Calculated properties

## non-crystalline InGaZnO₄, Ga atom (bonded to 5 O; 3.95 Å from the defect) at an O vacancy (charge +2; the missing O was bonded to 3 In and 1 Zn; nearest metals In at 2.2 Å, In at 2.4 Å, Zn at 2.5 Å, In at 2.5 Å and Zn at 3.1 Å)
DFT-r2SCAN results
remark: not checked against measurements; a learned potential made the glass; without the cell's charged background, about 0.2 eV higher per unit of positive charge; with the core hole its sign may differ
Ga 1s binding energy shift in the initial-state approximation, relative to the Ga mean in the pristine film: 0.09 eV
initial-state Ga 1s core-level binding energy shift relative to the same atom in the defect-free structure: 0.18 eV